Sr3TiNb4O15 (Pc) | r²SCAN+rVV10 | density: 5.02 g/cm³ | energy above competing phases: 44 meV/atom | cohesive energy: 6.71 eV/atom
LiMg3PtAg3 (R-3m) | r²SCAN+rVV10 | density: 7.54 g/cm³ | energy above competing phases: 47 meV/atom | cohesive energy: 3.16 eV/atom | states at Fermi level: 0.33 per eV per atom
trifluorosulfonium tetrafluoroborate (I23) | r²SCAN+rVV10 | density: 1.31 g/cm³ | energy above competing phases: 33 meV/atom | cohesive energy: 4.05 eV/atom
NbCd4 (I4/mmm) | r2SCAN meta-GGA | density: 9.00 g/cm³ | energy above competing phases: 88 meV/atom | cohesive energy: 2.05 eV/atom | states at Fermi level: 0.41 per eV per atom
LiCuAl4 (P4/mmm) | r2SCAN meta-GGA | density: 3.23 g/cm³ | energy above competing phases: 18 meV/atom | cohesive energy: 3.47 eV/atom | states at Fermi level: 0.25 per eV per atom
HfTaN (P4/nmm) | r2SCAN meta-GGA | density: 14.69 g/cm³ | energy above competing phases: 48 meV/atom | cohesive energy: 7.60 eV/atom | states at Fermi level: 0.44 per eV per atom
InTe2 (P-3m1) | r²SCAN+rVV10 | density: 6.79 g/cm³ | energy above competing phases: 119 meV/atom | cohesive energy: 2.77 eV/atom | states at Fermi level: 0.54 per eV per atom
Ac2CrO6 (C2/c) | r²SCAN+U | density: 7.16 g/cm³ | energy above competing phases: -78 meV/atom
Hf2NH (P3m1) | r2SCAN meta-GGA | density: 13.01 g/cm³ | energy above competing phases: -47 meV/atom | cohesive energy: 6.21 eV/atom | states at Fermi level: 0.17 per eV per atom
Hg2AsF6 (P321) | r²SCAN+rVV10 | density: 5.79 g/cm³ | energy above competing phases: 55 meV/atom | cohesive energy: 2.97 eV/atom
InSbSe (P3m1) | r²SCAN+rVV10 | density: 5.55 g/cm³ | energy above competing phases: 27 meV/atom | cohesive energy: 3.12 eV/atom
Na3SrFe2(PO4)3 (R-3c) | r²SCAN+U | density: 3.53 g/cm³ | energy above competing phases: 53 meV/atom
Tl2BaTe2 (R-3m) | rev-vdW-DF2 | density: 6.86 g/cm³ | energy above competing phases: 15 meV/atom
Al2(CN2)3 (R-3c) | r²SCAN+rVV10 | density: 2.50 g/cm³ | energy above competing phases: 59 meV/atom | cohesive energy: 5.97 eV/atom
Fe2IrAu5 (P4/mmm) | r2SCAN meta-GGA | density: 16.84 g/cm³ | energy above competing phases: 40 meV/atom | cohesive energy: 4.22 eV/atom | states at Fermi level: 0.33 per eV per atom
Lu2Mg3Ti2GeO12 (I41/acd) | r2SCAN meta-GGA | density: 5.71 g/cm³ | energy above competing phases: 52 meV/atom | cohesive energy: 6.19 eV/atom
LiAg2SbSeS3 (Pc) | r2SCAN meta-GGA | density: 4.46 g/cm³ | energy above competing phases: 19 meV/atom | cohesive energy: 3.10 eV/atom
Ca3Al2Ge3O12 (Ia-3d) | r2SCAN meta-GGA | density: 4.36 g/cm³ | energy above competing phases: -53 meV/atom | cohesive energy: 5.74 eV/atom; vs observed: density 4.37 g/cm³ (garnet, powder, buoyancy in n-octane)
SC16 gallium arsenide (Pa-3) | r²SCAN+rVV10 | density: 5.77 g/cm³ | energy above competing phases: 150 meV/atom | cohesive energy: 3.34 eV/atom | states at Fermi level: 0.00 per eV per atom; vs observed: GaAs (F-43m): density 5.34 g/cm³ (single crystal); GaAs (ZnS type, F-43m): cohesive energy 146 kcal/mol (atomization enthalpy at 298 K, thermochemical cycle)
ScAlO3 (P63/mmc) | r2SCAN meta-GGA | density: 3.85 g/cm³ | energy above competing phases: 24 meV/atom | cohesive energy: 6.79 eV/atom; vs observed: ScAlO3 (perovskite, Pnma): density 4.28 g/cm³
HgMoTe2 (P-6m2) | r²SCAN+rVV10 | density: 8.53 g/cm³ | energy above competing phases: 26 meV/atom | cohesive energy: 3.11 eV/atom
CsRb3Te3S3 (P1) | r²SCAN+rVV10 | density: 4.11 g/cm³ | cohesive energy: 2.96 eV/atom
Na4Ba5Pb2Sb4 (P-3m1) | optB86b-vdW | density: 5.38 g/cm³ | energy above competing phases: 40 meV/atom | states at Fermi level: 0.04 per eV per atom
Mg2TaON2 (P63/mmc) | r2SCAN meta-GGA | density: 7.57 g/cm³ | energy above competing phases: 49 meV/atom | cohesive energy: 5.82 eV/atom